{"compound": "α-cristobalite SiO2(101) with 4.9 single silanols per nm²", "system": "reaction O-H* + Ti(C5Me5)(OMe)3 → O-Ti(C5Me5)(OMe)2* + MeOH (first ligand exchange), 1.63 nm² cell", "method": "r²SCAN+rVV10", "Hirshfeld charge at the TS geometry of the Ti atom taking part in the reaction [e]": 0.89, "position of the slab's highest filled level on the vacuum scale following the reaction and release of any volatile product [eV]": -5.42, "position of the reacted slab's lowest empty electronic state relative to E_vac after release of any product gas [eV]": -1.79, "change in outward dipole moment per cell from the pre-reaction to the post-reaction surface (any gaseous product removed) [e Å]": 0.87}